{"formula": "ordered Zr0.5Ti0.5Ni3", "sg": "P6_3/mmc", "xc": "r²SCAN", "crystal density [g/cc]": 8.43, "energy relative to the most stable decomposition products [meV per atom]": 29, "crystal binding energy relative to isolated atoms [eV atom⁻¹]": 5.21, "D(EF) [per eV per atom]": 0.20}
{"formula": "Zr20Sb12N3Te", "sg": "C2/m", "case": "NSP calculation", "xc": "r²SCAN", "V/N [Å³/atom]": 20.7}
{"formula": "Hf3Os4Sn", "sg": "P4/mmm", "xc": "r²SCAN", "heat of formation [eV atom⁻¹]": -0.56}
{"formula": "BiSc2SbO6", "sg": "R3", "xc": "r²SCAN", "crystal density [g/cc]": 5.87, "energy relative to the most stable decomposition products [meV per atom]": 76, "crystal binding energy relative to isolated atoms [eV atom⁻¹]": 5.53}
{"formula": "CaPdPb2", "sg": "Cmcm", "xc": "r²SCAN", "shear modulus μ [GPa]": 17, "Young's modulus E [GPa]": 46}
{"formula": "HfOSe(111)", "sg": "P2_13", "xc": "r²SCAN", "surface energy [J/m2]": 0.74}
{"formula": "Na2Sr5Ca4Sn3O4", "sg": "Cmmm", "xc": "RPBE", "remark": "−0.50 eV and −0.46 eV on other faces", "DFT (RPBE) adsorption energy for N* [eV]": -0.20}
{"formula": "Ag2CdSiTe2Se2(100)", "sg": "C2", "xc": "r²SCAN+rVV10", "remark": "may be polar", "surface energy [J/m2]": 0.80}
{"formula": "DyPt3Si2", "sg": "C2/m", "xc": "r²SCAN", "heat of formation [eV atom⁻¹]": -1.12}
{"formula": "magnesium germanium diarsenide (MgGeAs2)", "sg": "I-42d", "xc": "r²SCAN", "V/N [Å³/atom]": 24.7}
{"formula": "LuSc3Al8", "sg": "R3m", "xc": "r²SCAN, from the Fermi surface", "mean plasma frequency [eV]": 4.01}
{"formula": "SrLa3AlN3", "sg": "I4mm", "xc": "r²SCAN", "remark": "the magnetic order is undecided", "highest magnetic moment on any atom [μB]": 0.05, "Js [T]": 0.04, "magnitude of the spin polarisation of the Fermi-level density of states [%]": 4}
{"formula": "Fe23B6", "sg": "Cmmm", "xc": "r²SCAN", "magnetization M [μ_B/atom]": 1.96}
{"formula": "FeAlSi", "sg": "I4mm", "xc": "r²SCAN", "crystal density [g/cc]": 5.08, "energy relative to the most stable decomposition products [meV per atom]": 38, "crystal binding energy relative to isolated atoms [eV atom⁻¹]": 4.55, "D(EF) [per eV per atom]": 0.18}
{"formula": "Ti3CrC4", "sg": "R-3m", "xc": "r²SCAN", "V/N [Å³/atom]": 9.8}
{"formula": "GdMg7Hg24SbTe31", "sg": "R3m", "xc": "r²SCAN+rVV10", "heat of formation [eV atom⁻¹]": -0.37}
{"formula": "layered perovskite lanthanum dititanate", "sg": "P2_1", "xc": "r²SCAN", "magnetization M [μ_B/atom]": 0.00}
{"formula": "Mg3Ta4O12F2", "sg": "P3", "xc": "r²SCAN", "crystal density [g/cc]": 7.06, "energy relative to the most stable decomposition products [meV per atom]": 77, "crystal binding energy relative to isolated atoms [eV atom⁻¹]": 6.63}
{"formula": "OsAlSb", "sg": "Cmce", "case": "(110) surface", "xc": "r²SCAN+rVV10", "surface energy [J/m2]": 1.09}
{"formula": "SrAg2GeS4", "sg": "I222", "xc": "r²SCAN+rVV10", "K0 [GPa]": 53}
{"formula": "CaCu2O4", "sg": "Ibam", "xc": "r²SCAN", "V/N [Å³/atom]": 12.3}
{"formula": "Mg4S5Cl6", "sg": "P-1", "xc": "r²SCAN", "K0 [GPa]": 12}
{"formula": "ScSeS", "sg": "P-1", "xc": "r²SCAN", "magnetization M [μ_B/atom]": 0.00}
{"formula": "Lu2Zr5O13", "sg": "I-4m2", "xc": "an optimally tuned hybrid (PBE-based, with a spin-orbit correction)", "calculated difference between the minimum direct gap and the fundamental gap with the optimally tuned hybrid functional [eV]": 0.12}
{"formula": "Ba2GaNbO6", "sg": "Fm-3m", "xc": "r²SCAN", "K0 [GPa]": 169}
{"formula": "Ho4Si2As3", "sg": "P-3m1", "case": "element: Si", "xc": "r²SCAN", "surface energy γ of the lowest-energy face in its most stable termination [J/m2]": 0.74, "work function Φ for the most stable facet and termination [eV]": 4.00, "plan-view Si share of the lowest-surface-energy plane [%]": 22}
{"formula": "Nd2Ni2Sn(010)", "sg": "Immm", "case": "NSP calculation", "xc": "r²SCAN", "surface energy [J/m2]": 1.08}
{"formula": "LiRaBiTe3", "sg": "Cmcm", "case": "neutral vacancy on the Ra sublattice, at the Ra-rich extreme", "xc": "r²SCAN+rVV10", "formation energy E_f [eV]": 5.97}
{"formula": "CaY3Al8", "sg": "R3m", "xc": "r²SCAN", "heat of formation [eV atom⁻¹]": -0.52}
{"formula": "CsTb7Ni4Cu12Si14As2", "sg": "P4/mmm", "xc": "r²SCAN", "crystal density [g/cc]": 7.05, "energy relative to the most stable decomposition products [meV per atom]": 35, "D(EF) [per eV per atom]": 0.36}
{"formula": "MgPtZn2", "sg": "I4/mmm", "xc": "r²SCAN", "magnetization M [μ_B/atom]": 0.00}
{"formula": "TiTa2Co2CuInSn2", "sg": "Imm2", "xc": "r²SCAN", "K0 [GPa]": 153}